* rock-salt ScN (Fm-3m), -1.5% biaxial strain in the (001) plane: B3LYP calculated bandgap 1.31 eV [experiment: unstrained ScN (Fm-3m): band gap = 0.9 eV]